{"compound": "Ga4TeSeS2", "space_group": "P1, no. 1", "method": "SevenNet-0+D3(BJ) (machine-learned potential)", "remark": "without LO-TO splitting", "highest zone-center phonon [cm⁻¹]": 293}
{"compound": "Sn5Se2Te3", "space_group": "Immm", "method": "PET-OMat-S (machine-learned potential)", "remark": "without LO-TO splitting", "highest zone-center phonon [cm⁻¹]": 130}
{"compound": "Au2N2C2SO", "space_group": "Pm, no. 6", "method": "rev-vdW-DF2", "remark": "without LO-TO splitting", "highest zone-center phonon [cm⁻¹]": 2224}
{"compound": "InAlCu2O4", "space_group": "R-3m, no. 166", "method": "PBEsol", "remark": "without LO-TO splitting", "highest zone-center phonon [cm⁻¹]": 767}